AsRu$_6$Ti$_5$ (Immm) / HSE06 / N(E) within ~0.4 eV of E$_F$: 0.383 states/eV per atom